## rhombohedral La₆NbO₁₂ (space group #148)
r2SCAN+D3(BJ)-ATM results
density of states within about 0.4 eV of the Fermi energy: 0.852 states/eV per atom

## tetragonal Ca₄ZnAl (space group #123), neutral zinc-site vacancy, 24-atom cell, from the pure elements
PET-MAD-S 1.6 (machine-learned potential) results
defect formation energy: 0.89 eV

## monoclinic SnGe₂Si₉ (space group #8), bismuth incorporated on the tin sublattice, 1 in 4
HSE06 results
computed energy gap between occupied and unoccupied states: 0.000 eV

## chalcopyrite ZnSiN₂
r2SCANh results
computed largest energy gap near the Fermi level: 4.549 eV
computed energy gap between occupied and unoccupied states: 4.549 eV

## monoclinic ordered CdS₀.₂₅Se₀.₇₅ (space group #6), neutral sulfur interstitial, 32-atom cell
r²SCAN results
maximum host-atom displacement Δr_max: 1.203 Å

## cubic Ir₇In (space group #225), neutral iridium-site vacancy (next to 12 Ir), 32-atom cell, Ir-rich
vdW-DF-cx results
remark: doubtful: it includes the strain energy of another functional's geometry
defect formation energy: 3.64 eV

## rhombohedral Hf₇C₃ (space group #166), zirconium incorporated on the hafnium sublattice (site 4 of 4), 1 in 28
PET-OMat-S (machine-learned potential) results
ΔE_sub: 0.06 eV

## monoclinic PdAuAg₄ (010) surface (space group #12), 8.1 Å film
LDA results
E_vac − EF: 4.81 eV

## Mg3IrZn8 (space group Cm), neutral Mg vacancy (next to 1 Ir, 3 Mg and 12 Zn), 36-atom cell
PBEsol results
density of states within about 0.4 eV of the Fermi energy: 0.218 states/eV per atom

## MnPtCuAl (space group F-43m), (110) surface, 4.2 Å film
HSE06 results
remark: doubtful: it includes the strain energy of another functional's geometry
surface formation energy: 1.30 J m-2

## triclinic ordered In₀.₅Ga₀.₅As₀.₃₇₅Sb₀.₆₂₅ (space group #1), neutral antimony antisite on the gallium site (site 4 of 4), 32-atom cell, from the pure elements
SG4 results
remark: doubtful: it includes the strain energy of another functional's geometry
defect formation energy: 1.36 eV

## tetragonal Ru₄RhPt₃ (110) surface (space group #99), 3.8 Å film
PBEsol results
density of states within about 0.2 eV of the Fermi energy: 1.573 states/eV per atom

## tetragonal Mg₂TiAu₃ (101) surface (space group #123), 9.1 Å film
r²SCAN results
net magnetic moment μ: 0.20 μB/atom

## tetragonal SrHfO₃ (space group #140), tantalum incorporated on the hafnium sublattice, 12.5% Ta
r2SCANh results
computed largest energy gap near the Fermi level: 4.845 eV
computed energy gap between occupied and unoccupied states: 0.000 eV
expt.: undoped SrHfO3 (cubic perovskite, Pm-3m): band gap 6.1 eV

## rhombohedral Ti₃Fe₈Al (space group #160), neutral titanium-site vacancy (next to 12 Fe and 4 Ti), 36-atom cell
PBEsol results
remark: doubtful
density of states within about 0.4 eV of the Fermi energy: 0.915 states/eV per atom
spin polarization near the Fermi level: -2.08 %
total spin magnetic moment of the cell: 31.38 Bohr magnetons
largest local magnetic moment (spin contribution): 1.646 Bohr magnetons

## SrCuAs (space group P-6m2)
PET-MAD-S 1.6 (machine-learned potential) results
Hill shear modulus: 39.19 GPa
isotropic Young's modulus in the Voigt–Reuss–Hill (VRH) scheme: 96.05 GPa
elastic modulus C11: 131.0 GPa
elastic modulus C12: 32.85 GPa
elastic modulus C13: 27.08 GPa
elastic modulus C33: 95.40 GPa

## SrMg₂PtGa, (100) surface slab, about 9 Å thick, with In for the outermost Ga
HISS results
E_vac − EF: 3.39 eV

## Nb3As2P (space group Imm2)
PBEsol results
cell volume per atom: 16.6 Å³ per atom

## Sr2AuCu (space group P21/m), (010) surface, 8.9 Å film
PBEsol results
density of states within about 0.2 eV of the Fermi energy: 0.499 states/eV per atom

## monoclinic Na₃B₂₀ (space group #10), fluorine incorporated on the boron sublattice (site 2 of 6), 1 in 40
SevenNet-l3i5 (machine-learned potential) results
ΔE_sub: -0.12 eV

## orthorhombic NiSnSb (space group #31)
PBEsol+DMFT results
maximum PM-phase persistent d-shell moment: 0.035 Bohr magnetons
maximum short-time (τ = 0) d-shell moment: 0.967 Bohr magnetons
mass enhancement factor: 1.073

## monoclinic ordered Sc₀.₅In₀.₅N (space group #15), neutral nitrogen interstitial, 32-atom cell
DD-r2SCANH results
remark: doubtful
computed largest energy gap near the Fermi level: 1.074 eV

## tetragonal Ta₂TiC₂Si (space group #107), neutral tantalum-site vacancy (5-fold site), 30-atom cell
r²SCAN results
density of states within about 0.4 eV of the Fermi energy: 0.357 states/eV per atom

## tetragonal LaY₅Al₄ (space group #123)
PBEsol results
density of states within about 0.2 eV of the Fermi energy: 0.628 states/eV per atom
Hill shear modulus: 34.21 GPa
isotropic Young's modulus in the Voigt–Reuss–Hill (VRH) scheme: 84.48 GPa
elastic modulus C11: 81.28 GPa
elastic modulus C12: 37.94 GPa
elastic modulus C13: 43.66 GPa